Within r²SCAN, MnP-type NiGe is found to have a D<sub>calc</sub> of 8.21 g cm⁻³, a formation energy with respect to competing phases of -38 meV/atom, a cohesive energy per atom of 4.53 eV/atom and a N(E<sub>F</sub>) of 0.28 per eV per atom.
KLaTe4 (P4/nbm) was studied in r²SCAN+rVV10, where its incompressibility equals 28 GPa.
Within r²SCAN+rVV10, Gd(OH)<sub>2</sub>Cl·H<sub>2</sub>O (P2<sub>1</sub>/m) is found to have a D<sub>calc</sub> of 4.18 g cm⁻³, a formation energy with respect to competing phases of 24 meV/atom and a cohesive energy per atom of 4.49 eV/atom.
Within r²SCAN+rVV10, CdTeO<sub>4</sub> (I4<sub>1</sub>md) is found to have a net magnetization of 0.00 μ_B/atom.
Within HSE, ordered K<sub>0.5</sub>Na<sub>0.5</sub>BF<sub>4</sub> (R-3) is found to have a V/N of 13.8 Å³/atom.
LiCuF<sub>6</sub> (Fm-3m) (no spin) was studied in r²SCAN, where its formation enthalpy equals -1.50 eV/atom.
Hf<sub>5</sub>Ge<sub>3</sub>C (P6<sub>3</sub>/mcm) was studied in r²SCAN, where its net magnetization equals 0.00 μ_B/atom.
ordered W<sub>0.5</sub>Mo<sub>0.5</sub>Br<sub>3</sub> (P-31m) was studied in r²SCAN+U+rVV10, where its net magnetization equals 0.00 μ_B/atom.
V2BeP (Amm2) (no spin) was studied in r²SCAN, where its D<sub>calc</sub> equals 5.20 g cm⁻³, its cohesive energy per atom equals 4.77 eV/atom and its N(E<sub>F</sub>) equals 0.72 per eV per atom.
Within r²SCAN+rVV10, LiAgPdI<sub>6</sub> (P312) is found to have a formation enthalpy of -0.43 eV/atom.
Within HSE, LuCuTe<sub>2</sub> (P3m1) is found to have a theoretical bandgap of 1.18 eV.
KMn<sub>2</sub>F<sub>6</sub> (C2) was studied in r²SCAN, where its D<sub>calc</sub> equals 3.28 g cm⁻³, its formation energy with respect to competing phases equals 31 meV/atom and its cohesive energy per atom equals 4.34 eV/atom.
Mn2B6O11 (P4bm) was studied in r²SCAN+U, where its highest magnetic moment on any atom equals 4.28 μB, its magnetic polarization J equals 0.00 T and its FM stabilisation energy against the most favourable competing order equals -15 meV per magnetic atom.
Within GGA-PBE, ZrVW (Imma) is found to have a net magnetization of 0.00 μ_B/atom.
ThMnSi2 (Cmcm) was studied in r²SCAN, where its net magnetization equals 0.00 μ_B/atom.
Mg4Co2GeO8 (P3m1) was studied in r²SCAN+U, where its formation enthalpy equals -2.35 eV/atom.
Lu<sub>2</sub>HgSe<sub>4</sub> (P2/m) was studied in r²SCAN+rVV10, where its V/N equals 27.5 Å³/atom.
Within r²SCAN, Li2Ca (P4/mmm) is found to have a D<sub>calc</sub> of 1.03 g cm⁻³, a formation energy with respect to competing phases of 77 meV/atom, a cohesive energy per atom of 1.69 eV/atom and a N(E<sub>F</sub>) of 0.66 per eV per atom.
Within HSE, Cs<sub>3</sub>AgF<sub>6</sub> (I4/mmm) is found to have a theoretical minimum vertical gap between the valence and conduction bands of 2.20 eV.
alpha-BaZn<sub>2</sub>P<sub>2</sub> was studied in r²SCAN, where its D<sub>calc</sub> equals 5.17 g cm⁻³, its formation energy with respect to competing phases equals -119 meV/atom and its cohesive energy per atom equals 3.20 eV/atom.
KLa2NbO6 (P-31m) was studied in r²SCAN, where its D<sub>calc</sub> equals 3.95 g cm⁻³ and its cohesive energy per atom equals 6.31 eV/atom.
K<sub>4</sub>YAc<sub>6</sub>Cl<sub>25</sub> (Pm) was studied in HSEsol, where its formation enthalpy equals -2.58 eV/atom.
Ba<sub>2</sub>CoFeO<sub>6</sub> (P4mm) was studied in r²SCAN+U, where its net magnetization equals 0.70 μ_B/atom.
KTiBr<sub>3</sub> (Pnma) was studied in r²SCAN+rVV10, where its formation enthalpy equals -1.61 eV/atom.
Within r²SCAN, YAg<sub>2</sub>Si<sub>2</sub> (I4/mmm) is found to have a D<sub>calc</sub> of 6.52 g cm⁻³, a formation energy with respect to competing phases of -23 meV/atom, a cohesive energy per atom of 4.26 eV/atom and a N(E<sub>F</sub>) of 0.19 per eV per atom.
Within GGA-PBE, AgTaO<sub>3</sub> (R3c) is found to have a D<sub>calc</sub> of 8.97 g cm⁻³, a formation energy with respect to competing phases of 34 meV/atom and a cohesive energy per atom of 5.99 eV/atom. Measurements on AgTaO3 (perovskite type) find a density of 9.244 g/cm³ (X-ray cell volume).
Within PBEsol+DMFT at 600 K with a fixed double counting, paramagnetic, La4Fe3RuO12 (P-1) (double counting: fixed, kelvin: 600) is found to have a maximum persistent local magnetic moment along one axis in the paramagnetic state (DMFT) of 3.8 μB and a largest DMFT instantaneous on-site magnetic moment (z component) of 3.93 μB.
CsCl-type RuGa was studied in r²SCAN, where its modulus of elasticity in shear equals 103 GPa and its Young's modulus E equals 269 GPa.
Within r²SCAN with spin-orbit coupling, self-consistent, TaWFeB<sub>2</sub> (Cmmm) is found to have a magnetic anisotropy energy density K calculated self-consistently with r²SCAN of 4.83 MJ/m³ and a magnetocrystalline anisotropy energy (MAE) per magnetic atom from self-consistent r²SCAN calculations of 1.633 meV.
Within r²SCAN, La2BiO3Br3 (Cmme) is found to have a D<sub>calc</sub> of 6.37 g cm⁻³ and a cohesive energy per atom of 5.13 eV/atom.
Within r²SCAN+U, K2LiNi3O8 (R-3m) is found to have a net magnetization of 0.07 μ_B/atom.
Within r²SCAN, KAgO<sub>2</sub> (Cmcm) is found to have a V/N of 18.7 Å³/atom.